With r2SCAN+rVV10, we obtain for the band of the rock of CH3 bonded to O (6 modes per cell) at the reacting site after the step O-H* + Si(nPr)(OMe)3 → O-Si(OMe)3* + C3H8 on amorphous SiO2 with 4.1 OH per nm² (1.5 nm² cell) (remark: such values missed their lab check in r2SCAN+rVV10; one small patch, and a learned potential made the glass; the product may have lower forms) an ω_harm (lowest mode of the band) of 1174 cm-1 and a highest harmonic normal-mode frequency within the band of 1208 cm-1. With r2SCAN+rVV10, we obtain for the band of the bend of CH bonded to two C and Ru (mixed with the C-C stretch of CH bonded to two C and Ru; the 2nd highest in wavenumber of 7 such; 2 modes per cell) at the reacting site after the step RuCp2 → Ru(C5H5)* + C5H5* on bare Ru(0001) (1.0 nm² cell) (remark: such values missed their lab check in r2SCAN+rVV10; the product may have lower forms) an ω_harm (lowest mode of the band) of 1356 cm-1 and a highest harmonic normal-mode frequency within the band of 1376 cm-1. With r2SCAN+rVV10, we obtain for the band of the Si-H stretch of SiH bonded to three Mo (2 modes per cell) at the reacting site after the step Si2H6 → SiH3* + SiH3* on bare Mo(110) surface (cell area 1.1 nm²) (remark: such values missed their lab check in r2SCAN+rVV10; the product may have lower forms) an ω_harm (lowest mode of the band) of 2190 cm-1 and a highest harmonic normal-mode frequency within the band of 2194 cm-1. With r2SCAN+rVV10, we obtain for the band of the symmetric C-H stretch of CH3 bonded to Si (3 modes per cell) at the reacting site before the step SiMe3* → SiMe2* + Me* (earlier: SiMe3(NMe2) dissociates at its bond to NMe2) on bare Ir(111) surface (cell area 1.0 nm²) (remark: such values missed their lab check in r2SCAN+rVV10) an ω_harm (lowest mode of the band) of 2975 cm-1 and a highest harmonic normal-mode frequency within the band of 2988 cm-1. Calculations on the band of the bend of CH bonded to two C and Ru (mixed with the C-C stretch of CH bonded to two C and Ru; the 4th highest in wavenumber of 6 such; 2 modes per cell) at the reacting site after the step RuCp2 → Ru(C5H5)* + C5H5* on bare Rh(111) surface (cell area 1.0 nm²) with r2SCAN+rVV10 (remark: such values missed their lab check in r2SCAN+rVV10; the product may have lower forms) yield an ω_harm (lowest mode of the band) of 1010 cm-1 and a highest harmonic normal-mode frequency within the band of 1015 cm-1. With r2SCAN+rVV10, we obtain for the band of the antisymmetric N-C stretch of CH3 bonded to N (mixed with the rock of CH3 bonded to N; the 3rd highest in wavenumber of 3 such; 2 modes per cell) at the reacting site after the step Hf(NMe2)4 → Hf(NMe2)3* + NMe2* on bare AlN(10-10) (0.9 nm² cell) (remark: the product may have lower forms) an ω_harm (lowest mode of the band) of 1045 cm-1 and a highest harmonic normal-mode frequency within the band of 1064 cm-1. With r2SCAN+rVV10, we obtain for the band of the umbrella of CH3 bonded to Si and W (mixed with the antisymmetric deformation of CH3 bonded to Si and W; 2 modes per cell) at the reacting site after the step SiMe3(NMe2) → SiMe3* + NMe2* on bare W(110) surface (cell area 1.1 nm²) (remark: such values missed their lab check in r2SCAN+rVV10; the product may have lower forms) an ω_harm (lowest mode of the band) of 1322 cm-1 and a highest harmonic normal-mode frequency within the band of 1340 cm-1. Calculations on the band of the rock of CH3 bonded to Si (the lower in wavenumber of 2 such; 3 modes per cell) at the reacting site after the step SiMe3(NMe2) → SiMe3* + NMe2* on bare Cu(100) surface (cell area 1.0 nm²) with r2SCAN+rVV10 (remark: such values missed their lab check in r2SCAN+rVV10; the product may have lower forms) yield an ω_harm (lowest mode of the band) of 681 cm-1 and a highest harmonic normal-mode frequency within the band of 715 cm-1.